At the HSE06 level, an added O atom (bonded to 3 In at 2.08 to 2.20 Å and 1 Zn at 2.09 Å; 3.6 Å into the amorphous InGaZnO4 from the interface) at interstitial O (charge -2; 3.6 Å into the amorphous InGaZnO4 from the interface) in a stack of amorphous SiO2/amorphous InGaZnO4 heterostructure (remark: one small model of the interface; includes a wider rearrangement of the stack) shows an intrinsic-atomic-orbital (IAO) charge of O (ground state) of -0.94 e. According to HSE06, an O atom (bonded to 3 Al at 1.79 to 1.99 Å; 2.6 Å from the defect's centre; 1.6 Å into the amorphous Al2O3 from the interface at the N face (000-1) of GaN) at interstitial H (charge -1; 3.2 Å into the amorphous Al2O3 from the interface at the N face (000-1) of GaN) in a stack of Al2O3/GaN(0001) (remark: one small model of the interface; the glass has partly ordered; includes a wider rearrangement of the stack) has an intrinsic-atomic-orbital (IAO) charge of O (ground state) of -0.90 e. At the HSE06 level, an O atom (bonded to 3 Hf at 2.10 to 2.17 Å; 4.8 Å from the defect's centre; 3.3 Å into the amorphous HfO2 from the SiO2/HfO2 interface nearest the channel's upper face) at an O vacancy (charge +1; spin moment 1 μB; 2.7 Å into the amorphous HfO2 from the SiO2/HfO2 interface nearest the channel's upper face) in a stack of HfO2/SiO2 bilayer on (001) silicon (remark: one small model of the interface) shows an intrinsic-atomic-orbital (IAO) charge of O (ground state) of -0.78 e. According to HSE06, an added O atom (bonded to 3 Ga at 1.89 to 1.90 Å; 1.0 Å into the GaN from the interface at the N face (000-1) of GaN) at an N dangling bond (backed by three Ga) with O in place of the N (charge 0; 1.0 Å into the GaN from the interface at the N face (000-1) of GaN) in a stack of SiO2/GaN structure with polar interfaces (remark: one small model of the interface) has an intrinsic-atomic-orbital (IAO) charge of O (ground state) of -0.74 e. According to HSE06, an O atom (bonded to 1 Ga at 1.89 Å, 2 Zn at 2.05 to 2.06 Å and 1 In at 2.29 Å; 2.5 Å from the defect's centre; 5.7 Å into the amorphous InGaZnO4 from the other interface) at an O vacancy (charge 0; 6.4 Å into the amorphous InGaZnO4 from the interface) in a stack of amorphous Al2O3/amorphous InGaZnO4 heterostructure (remark: one small model of the interface) has an intrinsic-atomic-orbital (IAO) charge of O (ground state) of -1.03 e. According to HSE06, an O atom (bonded to 1 Si at 1.60 Å and 1 Al at 1.76 Å with an angle of 131°; 5.1 Å from the defect's centre; 0.5 Å into the amorphous Al2O3 from the interface) at an O vacancy (charge 0; 2.6 Å into the amorphous Al2O3 from the interface) in a stack of amorphous Al2O3/amorphous SiO2 heterostructure (remark: one small model of the interface) has an intrinsic-atomic-orbital (IAO) charge of O (ground state) of -0.93 e. At the HSE06 level, an O atom (bonded to 3 Al at 1.77 to 1.81 Å; 2.0 Å from the defect's centre; 3.0 Å into the amorphous Al2O3 from the interface) at an O vacancy (charge +2; 4.2 Å into the amorphous Al2O3 from the interface) in a stack of amorphous HfO2 on amorphous Al2O3 (remark: one small model of the interface; includes a wider rearrangement of the stack) shows an intrinsic-atomic-orbital (IAO) charge of O (ground state) of -0.88 e. At the HSE06 level, an O atom (bonded to 1 Si at 1.62 Å and 2 Hf at 2.08 to 2.48 Å; 2.8 Å from the defect's centre; 0.2 Å into the monoclinic HfO2 from the interface) at an O vacancy (charge 0; 0.6 Å into the amorphous SiO2 from the interface) in a stack of interface model of monoclinic HfO2(001) on a-SiO2 (remark: one small model of the interface) shows an intrinsic-atomic-orbital (IAO) charge of O (ground state) of -0.87 e. At the HSE06 level, an O atom (bonded to 1 Si at 1.63 Å and 1 Hf at 1.98 Å with an angle of 148°; 3.2 Å from the defect's centre; 0.9 Å into the amorphous HfO2 from the interface) at a Si dangling bond (backed by three Si) (charge -1; 0.3 Å into the Si from the interface) in a stack of HfO2/Si(001) (remark: one small model of the interface) shows an intrinsic-atomic-orbital (IAO) charge of O (ground state) of -0.85 e. According to HSE06, an O atom (bonded to 2 Si at 1.61 to 1.70 Å with an angle of 161°; 1.7 Å from the defect's centre; at the Si0.5Ge0.5/SiO2 interface at the channel's lower face) at a Si dangling bond (backed by one Ge, one O and one Si) (charge -1; at the Si0.5Ge0.5/SiO2 interface at the channel's lower face) in a stack of HfO2/SiO2/Si0.5Ge0.5(001) (channel strained to Si) (remark: one small model of the interface; the alloy is an ordered stand-in) has an intrinsic-atomic-orbital (IAO) charge of O (ground state) of -0.90 e. At the HSE06 level, an O atom (bonded to 3 Al at 1.75 to 1.82 Å; 3.4 Å from the defect's centre; 2.1 Å into the amorphous Al2O3 from the interface) at interstitial H (charge +1; 0.3 Å into the amorphous Al2O3 from the interface) in a stack of As-terminated In0.5Ga0.5As(001)/Al2O3 heterostructure (remark: one small model of the interface; the alloy is an ordered stand-in; includes a wider rearrangement of the stack) shows an intrinsic-atomic-orbital (IAO) charge of O (ground state) of -0.92 e. At the HSE06 level, an O atom (bonded to 2 Al at 1.84 to 2.14 Å, 1 Hf at 2.22 Å and 1 Zr at 2.32 Å; 2.2 Å from the defect's centre; 0.1 Å into the amorphous Al2O3 from the interface) at an O vacancy (charge +2; at the interface) in a stack of orthorhombic Hf0.5Zr0.5O2(100) slab supported on non-crystalline Al2O3 (remark: one small model of the interface; the alloy is an ordered stand-in) shows an intrinsic-atomic-orbital (IAO) charge of O (ground state) of -0.85 e.